* fluorinated monoclinic HfO2(-111) with a surface F density of 18.3 × 10¹⁴ cm⁻², surface Hf atom (bonded to 3 O and 4 F, and to N of the adsorbate; 1.8 Å below the adsorbate-free surface's top heavy atom) beside intact adsorbed NMe3, coverage 0.76 per nm²: HSE06 ΔSCF on r2SCAN+rVV10 geometries (remark: its lab check passed, but had no case like this; the surface is metastable, as it has a lower form; its calibration, in a metal, may not carry over; a bond of the surface opens; less sure for a transition metal in a compound) core-level Hf 4f7/2 binding energy (from the vacuum level of the adsorbate-free surface, calibrated to one measured line) 25.01 eV